GdAgSe2 [I4_1md, no. 109], (100)-oriented surface, GdAgSe2 termination above GdAgSe2 by r2SCAN+rVV10 → offset of the empty surface band minimum below the bulk CBM 0.20 eV, azimuthally averaged tensile surface stress 1.1 N/m
MoO(SO4) [P-1, no. 2], (100)-oriented surface, S termination above O by r2SCAN+U → offset of the empty surface band minimum below the bulk CBM 0.59 eV, azimuthally averaged tensile surface stress 1.8 N/m
Na2Zn(OH)4 [P2_1/c, no. 14], (010)-oriented surface, H termination above Na, H (out of OH2), O, OH (out of OH2) and OH by r²SCAN → offset of the empty surface band minimum below the bulk CBM 0.14 eV, azimuthally averaged tensile surface stress 0.4 N/m
CuBSeS [Cc, no. 9], (010)-oriented surface, S termination above B by r²SCAN → offset of the empty surface band minimum below the bulk CBM 0.38 eV, azimuthally averaged tensile surface stress 1.4 N/m
C4H12N2O10P2V2 [P2_1/c, no. 14], (001)-oriented surface, a half-occupied layer of H termination above 2 H and VO by r2SCAN+U+rVV10 → offset of the empty surface band minimum below the bulk CBM 0.35 eV, azimuthally averaged tensile surface stress 0.7 N/m
ordered Ga0.75Al0.25P [P-43m, no. 215], (210)-oriented surface, a half-occupied layer of GaAl termination above 2 P by r²SCAN → offset of the empty surface band minimum below the bulk CBM 0.53 eV, azimuthally averaged tensile surface stress 1.4 N/m
Ag(AsF6)F [Pnma, no. 62], (001)-oriented surface, 2 F (out of AsF2) termination above F, As (out of AsF2) and F by r²SCAN → offset of the empty surface band minimum below the bulk CBM 0.55 eV, azimuthally averaged tensile surface stress 0.6 N/m
ZnBeSe2 [Pna21], (100) surface, ending in ZnBeSe2 over ZnBeSe2 by r²SCAN → offset of the empty surface band minimum below the bulk CBM 0.12 eV, azimuthally averaged tensile surface stress 0.3 N/m
Ba3NF3 [P2_1/m, no. 11], (001)-oriented surface, F termination above Ba by r²SCAN → offset of the empty surface band minimum below the bulk CBM 0.56 eV, azimuthally averaged tensile surface stress 1.2 N/m
Ca3Mn2O6 [I4/mmm], (103) surface, ending in Ca over 2 O by r2SCAN+U → offset of the empty surface band minimum below the bulk CBM 0.52 eV, azimuthally averaged tensile surface stress 0.0 N/m
Gd2Zn(SO4)2(TeO3)2 [P-1], (010) surface, ending in O over O and OTe by r²SCAN → offset of the empty surface band minimum below the bulk CBM 0.11 eV, azimuthally averaged tensile surface stress 0.2 N/m
SrCu2O3 [Cmmm, no. 65], (111)-oriented surface, O termination above Cu by r²SCAN → offset of the empty surface band minimum below the bulk CBM 0.30 eV, azimuthally averaged tensile surface stress 0.9 N/m